Simulation summary

[transition-state theory on ωB97M-V//r²SCAN+rVV10] a-HfO₂ (6.7 OH/nm²), (cyclopentadienyl)tris(dimethylamido)hafnium adsorbed on a full inhibitor layer of butyltrihydroxysilane (bound by Si(nBu)(OH)3 + OH* → SiC4H11O3* + H2O; 4.2 per nm²), less one molecule per cell,, 1.19 nm² surface unit cell, gas-phase pressure of 10 Pa (remark: not checked against measurements; one patch of a glass that a learned potential made; the reference layer relaxed to a lower form; with estimated vibrations): log₁₀ of the equilibrium fractional surface coverage of the undissociated molecule at 250 °C, reactions excluded = -5.7
[transition-state theory on r²SCAN+rVV10] amorphous Si₃N₄ with 4.3 NH₂ and 4.3 NH per 100 Å² of surface, MoCl5 adsorbed on a full inhibitor layer of pinacolborane (bound by HBpin + H* → BC6H12O2* + H2; 1.7 per nm²), less one molecule per cell,, 1.16 nm² surface unit cell, gas-phase pressure of 10 Pa (remark: not checked against measurements; one patch of a glass that a learned potential made; the slab has a lower form; with estimated vibrations): log₁₀ of the equilibrium fractional surface coverage of the undissociated molecule at 400 °C, reactions excluded = -3.9